Calculated properties

According to DFT (r2SCAN), neutral Ga_i in SnGa3Ir4Ca2 [P-4m2, tetragonal] (30-atom cell) has an electronic density of states near the Fermi level (within about 0.4 eV) of 0.374 states/eV per atom. According to DFT (PBEsol), the (110) face of CuScSrTe3 [Cmcm, orthorhombic] (4.0 Å film) has a surface energy σ of 0.60 J m⁻². At the rVV10 level, ordered MoSe1.5S0.5 [P-1, triclinic] shows a theoretical band gap Eg of 0.00 eV. According to DFT (r2SCAN), neutral v_O in AlY3O [Pm-3m, cubic] (40-atom cell, from the pure elements) has a ΔEf of 6.99 eV. At the DFT (r2SCAN) level, the (001) face of Fe4B3 [C2/c, monoclinic] (3.7 Å film) (remark: doubtful: it includes the strain energy of another functional's geometry) shows a surface energy σ of 3.35 J m⁻². At the HISS level, the (010) face of ordered Mg0.5Zn0.5Te [Pna21, orthorhombic] (4.4 Å film) (remark: doubtful: it includes the strain energy of another functional's geometry) shows a surface energy σ of 0.26 J m⁻². According to hybrid DFT (HSE06), TaRb2FrTe4 [I-42m, tetragonal] has a theoretical band gap Eg of 2.09 eV. According to hybrid DFT (HSE06), K2CdSnS4 [C2] has a unit cell dimension a of 9.595 angstrom, a lattice constant b of 9.203 angstrom and a c of 7.147 angstrom. According to B3PW91, Mo_Ca in Ca2SnO4 (calcium orthostannate) [Pbam, orthorhombic] (1 in 8) (remark: doubtful: the moment doesn't fit the electron count, so bands are partly filled on this k-mesh) has a theoretical max. energy gap near EF of 2.462 eV, a theoretical energy gap between occupied and unoccupied states of 0.000 eV, a total magnetic moment per cell of 2.5 μB and a largest local spin magnetic moment μ_spin of 2.127 μB. Measurements on undoped Ca2SnO4 (Pbam) find a band gap of 5.05 eV. At the DFT (PBEsol) level, Sb_Rh in RhNb3 [Pm-3n, cubic] (1 in 8) shows an electronic density of states near the Fermi level (within about 0.4 eV) of 0.916 states/eV per atom. According to r2SCAN+SOC, the (100) face of AlAuTa2 [I4/mmm, tetragonal] (7.8 Å film) has a work function Φ of 4.18 eV. According to DFT (r2SCAN), neutral v_S (site 3 of 3) in ordered Hg0.25Zn0.75S0.75Te0.25 [R3m, rhombohedral] (32-atom cell, from the pure elements) (remark: doubtful) has a ΔEf of 4.15 eV.